{"compound": "hydroxylated α-Al2O3(0001) (15.3 bridging OH per nm²) with adsorbed OCH3", "system": "molecular adsorbate, areal density 0.73 nm⁻²", "method": "ωB97M-V//r2SCAN+rVV10", "remark": "not checked against measurements", "E_ads (negative for stable adsorption) [eV]": -0.38}
{"compound": "Mo(N(CH3)2)4 adsorbed on Mo(111)", "method": "optB88-vdW//rev-vdW-DF2", "remark": "the same calculation in rev-vdW-DF2 missed its lab check", "adsorption energy (negative values indicate binding) [eV]": -3.58, "ΔE_f [Mo(s), CH4(g), NH3(g), H2(g) reference] [eV]": 5.26}